Calculated properties

## trigonal HgZnS₂ (P3m1, No. 156), (0001) in-plane biaxial strain of +1.6%, no out-of-plane cell relaxation
LDA results
mean biaxial stress (tension positive): 2.327 GPa

## tetragonal SrCaCu₂O₄ (P4/mmm, No. 123), (001) biaxial strain, ε = +0.5%
PBEsol results
remark: doubtful
mean biaxial stress (tension positive): 2.260 GPa

## tetragonal CuS (P4₂/mmc, No. 131), (001) biaxial strain, ε = +2%
PBEsol results
remark: doubtful
mean biaxial stress (tension positive): 2.078 GPa

## Sn2GeTe3 (P-3m1), -1% biaxial strain in the (11-20) plane
PBE results
mean biaxial stress (tension positive): -0.955 GPa

## cuprite Cu₂O, (001) in-plane biaxial strain of +2.4%, no out-of-plane cell relaxation
PBEsol results
remark: doubtful
mean biaxial stress (tension positive): 5.788 GPa

## orthorhombic SnGeSi₂O₈ (Imm2, No. 44), (100) in-plane biaxial strain of +2.4%, no out-of-plane cell relaxation
PBEsol results
mean biaxial stress (tension positive): 14.24 GPa

## monoclinic GeSi₂N₄ (P2₁/m, No. 11), (001) in-plane biaxial strain of -3%, no out-of-plane cell relaxation
PBEsol results
mean biaxial stress (tension positive): -17.74 GPa

## monoclinic ScInN₂ (C2/m, No. 12), (001) biaxial strain, ε = -2%
PBEsol results
mean biaxial stress (tension positive): -8.713 GPa

## tetragonal In₂AsN (P4̄m2, No. 115), (001) in-plane biaxial strain of -3%, no out-of-plane cell relaxation
r2SCAN results
mean biaxial stress (tension positive): -6.545 GPa

## BaSrHf2O6 (P4/mmm), -1.5% biaxial strain in the (001) plane
PBEsol results
mean biaxial stress (tension positive): -6.640 GPa

## monoclinic WMoO₆ (Pm, No. 6), (001) in-plane biaxial strain of +3%, no out-of-plane cell relaxation
rVV10 results
mean biaxial stress (tension positive): 7.357 GPa

## cubic MgYAuPb (F4̄3m, No. 216), (001) biaxial strain, ε = -1%
PBE results
mean biaxial stress (tension positive): -0.571 GPa

## cubic GeTe (Fm-3m), +3% biaxial strain in the (001) plane
PBEsol results
mean biaxial stress (tension positive): 4.216 GPa

## SiCO4 (P2), -3.6% biaxial strain in the (010) plane, other dimensions held
PBEsol results
mean biaxial stress (tension positive): -12.47 GPa

## orthorhombic SrCaTi₂O₆ (Cmmm, No. 65), (001) in-plane biaxial strain of +2%, no out-of-plane cell relaxation
r2SCAN results
mean biaxial stress (tension positive): 7.563 GPa

## trigonal Sn₂GeSeTe₂ (P3̄m1, No. 164), (0001) biaxial strain, ε = +0.8%
BLYP results
mean biaxial stress (tension positive): 0.536 GPa

## rhombohedral ScInGaAlO₆ (R3, No. 146), (0001) biaxial strain, ε = -3%
PBEsol results
mean biaxial stress (tension positive): -13.01 GPa

## Sn2Sb2Se5 (Cm), +2.4% biaxial strain in the (001) plane, other dimensions held
PBEsol results
mean biaxial stress (tension positive): 2.345 GPa

## orthorhombic HfTiO₄ (Pmmm, No. 47), (001) biaxial strain, ε = +1%
r2SCAN results
mean biaxial stress (tension positive): 5.827 GPa

## cubic SrNbO₃, (001) biaxial strain, ε = -2.4%
PBEsol results
mean biaxial stress (tension positive): -11.09 GPa

## rhombohedral InGaAl₂O₆ (R3, No. 146), (0001) in-plane biaxial strain of +1.6%, no out-of-plane cell relaxation
PBE results
mean biaxial stress (tension positive): 7.628 GPa

## PtCuSn2 (Pnnm), +3% biaxial strain in the (001) plane, other dimensions held
PBE results
remark: doubtful
mean biaxial stress (tension positive): 5.560 GPa

## tetragonal KGdIr₂Se₆ (P4/mmm, No. 123), (001) in-plane biaxial strain of +2.4%, no out-of-plane cell relaxation
PET-OMat-S (machine-learned potential) results
mean biaxial stress (tension positive): 3.338 GPa

## SnSi4C5 (Imm2), -4.5% biaxial strain in the (001) plane, other dimensions held
PBE results
mean biaxial stress (tension positive): -24.97 GPa